First-principles data

Compound  Symmetry  System  Theory  Remark  Result
trigonal Ga2 O6 Rh1 Sc1  No. 164  (10-11) face  r2SCAN meta-GGA  -  specific surface energy 1.37 J m⁻²
monoclinic Cd2 Mg1 Sb4 Zn1  No. 7  -  HSE06 hybrid DFT  -  calculated minimum direct band gap 0.78 eV; density ρ 5.96 g/cm^3; E_compound − E_competing phases 24 meV per atom
monoclinic Cs1 Ga1 P2  No. 4  temperature: 900, bands: hse06, carriers: electrons, doping: 19  r2SCAN's bands fitted to HSE06's (with spin-orbit coupling)  -  band gap used in the calculation (HSE06 with spin-orbit coupling) 2.43 eV
HgZn2Se3  Cmc21  -  r2SCAN meta-GGA  -  net magnetic moment μ 0.00 μ_B/atom
orthorhombic Ca5 Sb2 Te2  No. 64  (100) face  r2SCAN+rVV10  -  ionization potential 3.85 eV
trigonal Ag1 Al1 P2 S6  No. 163  -  HSE06+D3  -  calculated minimum direct band gap 3.14 eV; density ρ 3.35 g/cm^3; E_compound − E_competing phases -15 meV per atom
hexagonal Ba1 Mg3 Zn2  No. 191  (20-21) face  r2SCAN meta-GGA  -  workfunction 3.02 eV
thiospinel CoRh2S4  -  -  HSE06 hybrid DFT  -  calculated band gap 1.37 eV
trigonal In2 Mo1 O6  No. 150  -  r2SCAN meta-GGA  -  ΔEf -1.92 eV/atom
monoclinic As1 B1 O3  No. 9  -  r2SCAN, of the electrons alone, at long wavelengths  -  optical anisotropy Δn 0.172; optical index n 1.695
trigonal Al2 As1 Ge1 Na1  No. 156  (0001) face  r2SCAN+rVV10  may be polar  specific surface energy 0.58 J m⁻²
rhombohedral Rh1 Ru3 Sb9 Te3  No. 146  -  r2SCAN meta-GGA  -  density ρ 7.71 g/cm^3; E_compound − E_competing phases 5 meV per atom; energy of cohesion 3.72 eV/atom
orthorhombic Cd1 Cs2 Hg1 Sb4 Sn1 Zn1  No. 21  -  HSE06 hybrid DFT  -  average volume per atom 39.2 Å^3/atom
Ba3Ga2Ge4  I41/amd  -  r2SCAN meta-GGA  -  density ρ 5.52 g/cm^3; E_compound − E_competing phases 75 meV per atom; energy of cohesion 3.60 eV/atom; electronic density of states at the Fermi level N(EF) 0.56 per eV per atom
W5Mo4Re3C12  Amm2  -  Meep, on r2SCAN  -  transmittance of the wire-grid polariser at a wavelength of 365 nm 58 %
Nd2SbO  P4/nmm  -  r2SCAN meta-GGA  -  density ρ 7.27 g/cm^3; E_compound − E_competing phases 14 meV per atom; electronic density of states at the Fermi level N(EF) 0.41 per eV per atom